- K1 Na1 Rb1 Se4 Ta1 (space group No. 82): N12 (remark: doubtful: the cell and its end members may not have kept one structure) E_mix (ref. RbNa₂TaSe₄ and RbK₂TaSe₄, both I4̄2m) -2.502 meV atom⁻¹